crystal  space group  functional  result
gadolinium borate  Pnma  r2SCAN  formation enthalpy -3.28 eV per atom
ordered TlGaSe0.5S1.5  C2/c  r2SCAN  density ρ 5.76 g cm⁻³; energy above the convex hull of competing phases 10 meV per atom; E_coh 3.40 eV per atom
chi-phase Hf5Re24  -  r2SCAN  elastic shear modulus 108 GPa; E 291 GPa
MgSi2C2  R-3m  r2SCAN  formation enthalpy -0.15 eV per atom
Al2Cd2S5  P-3m1  r2SCAN  shallow-donor binding energy in the hydrogenic effective-mass approximation 62.2 meV; orbit radius of a donor electron in the hydrogenic model 10.9 Å; static dielectric constant for point-charge screening 10.7
C18Sc6V13  R-3  r2SCAN  average volume per atom 10.0 Å3/atom
Ba3MgO8Si2(11-20)  P-3m1  r2SCAN  surface energy per unit area 0.89 J/m²
B4Ga3O12Tl  P2/c  r2SCAN+rVV10  formation enthalpy -2.21 eV per atom
AlHfLaO6Sr  R3  r2SCAN  density ρ 7.17 g cm⁻³; energy above the convex hull of competing phases 41 meV per atom; E_coh 6.87 eV per atom
CdIn2GeP4  I-42m  HSE06  calculated smallest valence-to-conduction band separation at the same k-point 1.58 eV
Al3Sr(100)  Cmcm  r2SCAN  E_vac − EF 3.30 eV
Li3ScCl6  P63/mcm  r2SCAN+rVV10  elastic shear modulus 16 GPa; E 40 GPa